## alpha-SnO [P4/nmm, No. 129], nanosheet, 2 ML
r2SCAN+D3(BJ) results
electron affinity: 3.45 eV
experiment: SnO (P4/nmm): electron affinity = 3.8 eV (printed film about 4 nm thick, UPS)

## Bi2PV3C6, nanosheet
r2SCAN results
remark: doubtful
electron affinity: 5.51 eV

## rhombohedral Sb2Te3 [R-3m], sheet, 1 layer
r2SCAN results
electron affinity: 4.15 eV

## 3R-MoSe2, nanosheet, 3 ML
rev-vdW-DF2 results
remark: doubtful
electron affinity: 4.21 eV

## BP (11-20) [R-3m, No. 166], 6.4 Å thin film
PBEsol results
electron affinity: 4.89 eV

## chalcopyrite ZnGeAs2 [I-42d], (110) surface, 6.1 Å film
optB86b-vdW results
electron affinity: 4.99 eV
experiment: ZnGeAs2 (chalcopyrite, I-42d): electron affinity = 4.2 eV

## PbSn2S3 (10-10) [P-3m1, No. 164], 7.2 Å thin film
PBEsol results
electron affinity: 4.38 eV

## InGaSSe [R3m], sheet, 2 layers
LDA results
remark: doubtful
electron affinity: 4.73 eV

## RbC2N3, (100) film, about 9 Å thick, with P for the outermost N
PBEsol results
electron affinity: 2.36 eV

## Ga5PAs4 [R3m], (11-20) surface, 6.0 Å film
LDA results
electron affinity: 4.90 eV

## alumotantite (TaAlO4), (0 1 0) facet, 16.9 Å thin film
r2SCAN results
electron affinity: 3.55 eV

## ZrMgO3 (11-20) [R3c, No. 161], 5.3 Å thin film
PBE results
electron affinity: 2.13 eV

## RbBSe3 (0 0 1) [P21/c, No. 14], 8.9 Å thin film
PBE results
electron affinity: 2.58 eV

## Si3H, sheet, with Br for the outermost H
PBEsol results
electron affinity: 4.52 eV

## Sn5MgO6 [Cm, No. 8], nanosheet, 2 ML
PBE+D3(BJ) results
remark: doubtful
electron affinity: 3.23 eV

## ZnCd3Te4 (0 1 0) [Cm, No. 8], 9.0 Å thin film
PBEsol results
electron affinity: 3.65 eV